Compound & Symmetry & Theory & Remark & Result \\
\hline
Ti2InSi & P4/mmm, #123 & MS1 & - & ΔE_f -0.38 eV atom⁻¹ \\
delta-WN & - & HSE06 & without LO-TO splitting & highest optical phonon frequency at Γ 502 cm^-1 \\